Calculated properties

Task: estimate the r2SCAN meta-GGA result for an O atom (bonded to 3 In at 2.02 to 2.09 Å) in a-In-Ga-O (cation ratio In:Ga = 1:1) (defect-free, quenched sample 6) (remark: such values missed their lab check; a learned potential made the glass).
Answer: NQCC C_Q for ¹⁷O 4.47 MHz and quadrupole asymmetry parameter η 0.58

Q: What does r2SCAN meta-GGA give for an O atom (bonded to 3 Ga and 1 Zn at 1.92 to 2.22 Å) in a-Ga-Zn-O (cation ratio Ga:Zn = 1:1) (defect-free, quenched sample 5) (remark: such values missed their lab check; a learned potential made the glass)?
A: The NQCC C_Q for ¹⁷O is 3.70 MHz and the quadrupole asymmetry parameter η is 0.74.

Task: estimate the LAK on r²SCAN geometries result for an O atom (bonded to 3 In and 1 Zn; to 2 In and 2 Zn without the defect; 3.03 Å from the defect) at an O vacancy with one H 4.2 Å away (charge -1; as H on metal; the missing O was bonded to 2 In and 1 Zn; the metals nearest to the vacant site are In at 1.6 Å, In at 1.8 Å, Zn at 2.2 Å, Zn at 2.6 Å and In at 3.4 Å) in amorphous InGaZnO4 of low density (5.24 g/cm³) (remark: such values missed their lab check; a learned potential made the glass; metals trap two of the electrons, and in HSE06 such forms are almost never as stable as charge +1).
Answer: NQCC C_Q for ¹⁷O 2.03 MHz

Q: What does HSE06 on r²SCAN geometries give for an O atom (bonded to 1 Ga and 3 Zn; 2.68 Å from the defect) at an O vacancy holding one H (charge -1; as H on metal; the missing O was bonded to 2 Ga and 2 Zn; nearest metals Ga at 1.8 Å, Zn at 2.1 Å, Zn at 2.1 Å, Ga at 2.4 Å and Ga at 3.3 Å) in a-Ga-Zn-O (cation ratio Ga:Zn = 2:1) (remark: such values missed their lab check; a learned potential made the glass; metals trap two of the electrons; includes a lasting rearrangement of the glass)?
A: The NQCC C_Q for ¹⁷O is 4.06 MHz.

Task: estimate the HSE06 on r²SCAN geometries result for an O atom (bonded to 1 In and 2 Ga; 2.34 Å from the defect) at an O vacancy holding two H (charge +2; as one H on metal and a hydroxyl; the missing O was bonded to 1 In and 2 Ga; nearest metals Ga at 1.8 Å, Ga at 1.9 Å, In at 2.3 Å, Ga at 3.1 Å and Ga at 3.3 Å) in amorphous In-Ga oxide (In:Ga = 1:5) (remark: such values missed their lab check; a learned potential made the glass).
Answer: NQCC C_Q for ¹⁷O 5.73 MHz

Task: estimate the HSE06 on r²SCAN geometries result for an O atom (of a hydroxyl; neighbours Zn at 2.01 Å (which has 5 O), Zn at 2.15 Å (5 O), In at 2.19 Å (6 O); H at 0.965 Å; 0.96 Å from the defect) at interstitial H (charge -1; as a hydroxyl; nearest metals Zn at 2.4 Å, In at 2.5 Å, Zn at 2.8 Å, Zn at 2.8 Å and Zn at 2.9 Å) in a-In-Zn-O (cation ratio In:Zn = 2:1) (remark: such values missed their lab check; a learned potential made the glass; it may ionize in a larger cell; metals trap two of the electrons, and in HSE06 such forms are almost never as stable as charge +1; includes a lasting rearrangement of the glass).
Answer: NQCC C_Q for ¹⁷O -7.49 MHz and quadrupole asymmetry parameter η 0.47

Task: estimate the r2SCAN meta-GGA result for an O atom (bonded to 1 In and 2 Ga at 1.83 to 2.18 Å) in amorphous In-Ga-Zn-O (In:Ga:Zn = 2:1:2) (defect-free, quenched sample 5) (remark: such values missed their lab check; a learned potential made the glass).
Answer: NQCC C_Q for ¹⁷O 5.03 MHz and quadrupole asymmetry parameter η 0.56

Task: estimate the LAK on r²SCAN geometries result for an O atom (bonded to 2 In and 1 Ga; 2.54 Å from the defect) at an O vacancy holding one H (charge +1; as H on metal; the missing O was bonded to 1 In and 2 Ga; nearest metals In at 1.6 Å, Ga at 1.9 Å, Ga at 3.2 Å, In at 3.2 Å and Ga at 3.3 Å) in amorphous In-Ga oxide (In:Ga = 2:1) (remark: such values missed their lab check; a learned potential made the glass; includes a lasting rearrangement of the glass).
Answer: NQCC C_Q for ¹⁷O 5.15 MHz

Q: What does HSE06 on r²SCAN geometries give for an O atom (bonded to 4 Zn at 1.93 to 2.00 Å) in a-In-Zn-O (cation ratio In:Zn = 1:3) (defect-free, quenched sample 7) (remark: such values missed their lab check; a learned potential made the glass)?
A: The NQCC C_Q for ¹⁷O is -1.59 MHz.

Q: What does r2SCAN meta-GGA give for an O atom (bonded to 3 In and 1 Zn; 3.06 Å from the defect) at an O vacancy (charge +2; the missing O was bonded to 2 In, 1 Ga and 1 Zn; nearest metals In at 2.1 Å, Zn at 2.3 Å, Ga at 2.5 Å, In at 2.7 Å and In at 3.4 Å) in amorphous In-Ga-Zn-O (In:Ga:Zn = 4:2:3) (remark: such values missed their lab check; a learned potential made the glass)?
A: The NQCC C_Q for ¹⁷O is 2.40 MHz and the quadrupole asymmetry parameter η is 0.74.

Task: estimate the r2SCAN meta-GGA result for an O atom (bonded to 2 In and 2 Ga; to 2 In and 1 Ga without the defect; 3.80 Å from the defect) at an O vacancy holding two H (charge +2; as one H on metal and a hydroxyl; the missing O was bonded to 3 Ga; nearest metals Ga at 1.8 Å, Ga at 2.3 Å, Ga at 2.7 Å, Ga at 3.0 Å and Ga at 3.0 Å) in amorphous In-Ga oxide (In:Ga = 1:2) (remark: such values missed their lab check; a learned potential made the glass).
Answer: NQCC C_Q for ¹⁷O -2.32 MHz and quadrupole asymmetry parameter η 0.73

Task: estimate the LAK on r²SCAN geometries result for an O atom (bonded to 4 In; 3.42 Å from the defect) at interstitial H (charge -1; as a hydroxyl; nearest metals In at 2.6 Å, In at 2.6 Å, In at 2.7 Å, In at 2.8 Å and In at 3.1 Å) in amorphous In-Ga-Zn oxide (In:Ga:Zn = 10:1:1) (remark: such values missed their lab check; a learned potential made the glass; it may ionize in a larger cell; metals trap two of the electrons, and in HSE06 such forms are almost never as stable as charge +1).
Answer: NQCC C_Q for ¹⁷O -1.89 MHz